Q: What does DD-PBE0 on HSE06 geometries give for V(O)–Y(Zr) in HfZrO₄ in Pc (polar orthorhombic phase, Hf and Zr in alternate (001) planes, charge +2, spin 1/2, on the O site with 1 Hf and 2 Zr at a mean 2.11 Å, about C1 symmetry, nucleus: Zr with 7 O at 2.02 to 2.27 Å, 3.07 Å from the atom with the most spin) (remark: the isotropic part is numerically unsure by about 3 MHz; the isotropic part lacks core polarization)?
A: The isotropic ⁹¹Zr hyperfine coupling a is 3.51 MHz.

Task: estimate the hybrid DFT (HSE06) result for F on O's site next to Nb on Zr's site in monoclinic ZrO2 in P21/c (charge 0, spin 1, on the O site with 3 Zr at a mean 2.09 Å, about C1 symmetry, nucleus: Zr with 7 O at 2.06 to 2.27 Å, 3.38 Å from the atom with the most spin) (remark: hardly checked against measurements for such a metal; the isotropic part is numerically unsure by about 3 MHz; the isotropic part lacks core polarization).
Answer: isotropic ⁹¹Zr hyperfine coupling a -4.00 MHz

Q: What does PBEsol on HSE06 geometries give for Y(Zr)–F(O) in zircon (ZrSiO₄) (charge +1, spin 1/2, about C1 symmetry, nucleus: Zr with 8 O at 2.07 to 2.31 Å, 2.2 Å from the atom with the most spin) (remark: the isotropic part is numerically unsure by about 3 MHz; the isotropic part lacks core polarization)?
A: The isotropic ⁹¹Zr hyperfine coupling a is 5.51 MHz.

Q: What does PBEsol on HSE06 geometries give for Zr(Hf)–Sn(Hf) in monoclinic HfO₂ in P2₁/c (charge -1, spin 1/2, about C1 symmetry, nucleus: Zr with 7 O at 2.02 to 2.27 Å, part of the defect, 3.87 Å from the atom with the most spin) (remark: this charge is never the stable one; the isotropic part is numerically unsure by about 3 MHz; the isotropic part lacks core polarization)?
A: The isotropic ⁹¹Zr hyperfine coupling a is -0.17 MHz.

Task: estimate the r2SCAN on HSE06 geometries result for Zr(Al)–Cl(O) in α-Al₂O₃ in R3̄c (charge 0, spin 1, about C1 symmetry, nucleus: Zr with 5 O at 2.11 to 2.31 Å and 1 Cl at 2.35 Å, part of the defect and with the most spin) (remark: hardly checked against measurements for such a metal; the ground state is unsure; much of the isotropic part may be the PAW potential's error; the isotropic part is numerically unsure by about 3 MHz; the orbital term is left out, and may be large; the isotropic part lacks core polarization; in a test radical the isotropic part was over 25% off the all-electron value).
Answer: isotropic ⁹¹Zr hyperfine coupling a 107 MHz